First-principles data

| formula | symmetry | method | remark | result |
|---|---|---|---|---|
| In0.375Ga0.625Sb/In0.5Al0.5As heterojunction on In0.9Ga0.1As(001) | - | HSE06 with spin–orbit coupling | - | conduction band discontinuity ΔEc (positive if higher in In0.5Al0.5As) -0.200 eV; valence band discontinuity ΔEv (positive if higher in In0.375Ga0.625Sb) 0.958 eV; calculated band gap of In0.375Ga0.625Sb 0.362 eV; calculated band gap of In0.5Al0.5As 1.12 eV |
| Au (111)/LiTaO3 (11-20) | - | r2SCAN+rVV10 | this method failed a lab check: work of separation | work of separation (WoS) 0.657 J/m² |
| PdSi (011)/Ba2SnO4 (001) | - | r2SCAN+rVV10 | this method failed a lab check: work of separation | work of separation (WoS) 1.31 J/m² |
| Bi2GeO5 | Cmc21 | HSE06 | - | assured HSE06 electron DOS effective mass 0.68 m_0; HSE06 minimum same-k energy spacing from the lowest conduction band to the next near the conduction band minimum (up to 5 eV) 0.59 eV |
| BeGa2SnP4 | I-4 | r²SCAN | - | bulk modulus B 83 GPa |
| CaO (100)/CsPbF3 (100) | - | r2SCAN+rVV10 with HSE06 band edges | - | valence band discontinuity ΔEv (positive if higher in CaO) -1.05 eV; conduction band discontinuity ΔEc (positive if higher in CaO) 1.50 eV |
| BaF2 (110)/SiO2 (100) [I-42d], lattice match 2 | - | r2SCAN+rVV10 | - | shortest interatomic distance across the interface 1.58 Å |
| cubic CdSe (110)/RbTmS2 (10-14) | - | r2SCAN+rVV10 | - | work of separation (WoS) 0.523 J/m²; shortest interatomic distance across the interface 2.58 Å; interface dipole (ID) 1.08 eV |
| Ca2PbO4 | Pbam | r²SCAN | - | crystallographic density Dx 6.04 g cm⁻³; energy above the convex hull of competing phases -41 meV/atom; cohesive energy Ec 4.98 eV/atom |
| MgSe (100)/cubic GaN (100), lattice match 2 | - | r2SCAN+rVV10 with HSE06 band edges | - | valence band discontinuity ΔEv (positive if higher in MgSe) 0.811 eV; conduction band discontinuity ΔEc (positive if higher in MgSe) 0.344 eV |
| Fm-3m KCl(100) on F-43m BeS(110), fit 2 | - | r2SCAN+rVV10 | - | work of separation (WoS) 0.237 J/m²; shortest interatomic distance across the interface 2.06 Å; interface dipole (ID) -1.19 eV |
| NaCl (100)/LaCuO2 (01-12) | - | r2SCAN+rVV10 with HSE06 band edges | - | valence band discontinuity ΔEv (positive if higher in NaCl) -2.03 eV; conduction band discontinuity ΔEc (positive if higher in NaCl) 0.836 eV |
| TaO2 (100)/cubic ZnS (111)A, lattice match 2 | - | r2SCAN+rVV10 | this method failed a lab check: work of separation | work of separation (WoS) 1.52 J/m² |
| MgCl2 (0001)/LaOF (101) | - | r2SCAN+rVV10 | - | work of separation (WoS) 0.222 J/m²; shortest interatomic distance across the interface 3.03 Å; interface dipole (ID) -0.204 eV |
| Sc6Hg2N | Fm-3m | PBEsol | - | crystallographic density Dx 6.64 g cm⁻³; energy above the convex hull of competing phases 21 meV/atom; DOS at the Fermi level 0.88 per eV per atom |
| NaCl (110)/ZnSnP2 (110), lattice match 2 | - | r2SCAN+rVV10 | - | work of separation (WoS) 0.711 J/m²; shortest interatomic distance across the interface 2.63 Å; interface dipole (ID) -1.38 eV |